Simulation summary

According to PET-OMAD-S+D3(BJ) (machine-learned potential), KYS₂ (space group P3̄m1, No. 164) has a ΔEf of -2.04 eV per atom. According to DFT-PBEsol, TiV₃Ru₄ (space group P4/mmm, No. 123) has a ΔEf of -0.34 eV per atom. According to DFT-PBEsol, MnScAlS₂Se₂ (space group P1, No. 1) has a ΔEf of -0.98 eV per atom. According to DFT-PBEsol, K3Sc3SeS2Te3 (space group Cm) has a ΔEf of -1.48 eV per atom. According to SCAN+rVV10, CsRbK₂CdAs₂ (space group R3m, No. 160) (remark: doubtful: it includes the strain energy of another functional's geometry) has a ΔEf of -0.50 eV per atom. At the rVV10 level, Sb2Se3S (space group Cm) shows a ΔEf of -0.22 eV per atom. At the PET-OMat-S (machine-learned potential) level, NbOsSb (space group F4̄3m, No. 216) shows a ΔEf of -0.26 eV per atom. At the vdW-DF3-opt1 level, Au3TaSeTe3 (space group R3m) shows a ΔEf of -0.17 eV per atom. According to DFT-r2SCAN, In₅GaP₆ (space group P3m1, No. 156) has a ΔEf of -0.37 eV per atom. According to DFT-r2SCAN, Ba2Cd2In (space group Immm) has a ΔEf of -0.42 eV per atom. According to MS-PBEl, TiTaW₂ (space group Pmmm, No. 47) has a ΔEf of -0.01 eV per atom. At the DFT (LDA) level, Na₂BiInS₄ (space group P2/m, No. 10) (remark: doubtful: it includes the strain energy of another functional's geometry) shows a ΔEf of -0.90 eV per atom. According to optB88-vdW, Au2Cd3 (space group R-3m) has a ΔEf of -0.07 eV per atom. At the SCAN+rVV10 level, Sc4Au6CuAg (space group I4mm) shows a ΔEf of -0.89 eV per atom. According to MS2, MgPt2Ga (space group I4/mmm) (remark: doubtful: it includes the strain energy of another functional's geometry) has a ΔEf of -0.76 eV per atom. At the DFT-HSE06 level, Ag4Mg2InGa (space group P4/mmm) shows a ΔEf of -0.17 eV per atom.